Computed values

[hybrid DFT (HSE06)] LiMgHf2Ir2AlSn (space group R3m): theoretical min. direct gap = 1.88 eV, theoretical band gap with SOC = 1.89 eV
[DFT (r2SCAN)] Zn3MoN4 (space group I-42m): theoretical min. direct gap = 2.06 eV
[DFT (r2SCAN)] SrO2 (space group C2): theoretical min. direct gap = 3.78 eV
[hybrid DFT (HSE06)] CuFe2GeC2O4F12 (space group Pmna): theoretical min. direct gap = 4.72 eV
[r²SCAN+U] Al2VO4 (space group P4_122): theoretical min. direct gap = 2.39 eV
[hybrid DFT (HSE06)] Si3PCl (space group C2/m): theoretical min. direct gap = 1.52 eV
[r²SCAN+rVV10] FeBSe3 (space group Pmn2_1): theoretical min. direct gap = 0.40 eV
[r²SCAN+U] MgCoB2O5 (space group P-1): theoretical min. direct gap = 3.65 eV
[hybrid DFT (HSE06)] Ca5Fe6O14 (space group Cm): theoretical min. direct gap = 3.98 eV
[hybrid DFT (HSE06)] PtS (space group R-3c): theoretical min. direct gap = 2.01 eV, ρ = 8.33 g/cm³, decomposition energy (negative if stable) = 72 meV/atom; vs experimental value: PtS (P42/mmc): band gap = 0.64 eV (thermal gap); PtS (cooperite, tetragonal, P42/mmc): density = 10.04 g/cm³
[hybrid DFT (HSE06)] Zn2SnSe4 (space group I-42m): theoretical min. direct gap = 2.06 eV, ρ = 5.11 g/cm³, decomposition energy (negative if stable) = 14 meV/atom
[r²SCAN+U+rVV10] VMoF8 (space group P2_1): theoretical min. direct gap = 1.37 eV